First-principles data

- VTiNbO$_6$ in Cm, biaxially strained by +3% in the (001) plane: r²SCAN calculated band gap 0.68 eV